Simulation summary

CuDySn2 (P4/nmm)
functional: r²SCAN
density: 8.68 g/cm³
energy above competing phases: 28 meV/atom
states at Fermi level: 0.41 per eV per atom

Ba2PrInTe5 (Cmc21), start: r²SCAN
functional: G0W0@r2SCAN
remark: 4f levels left out
least direct gap by G0W0 from r2SCAN: 1.68 eV
excess of the least direct gap over the band gap by G0W0 from r2SCAN: 0.00 eV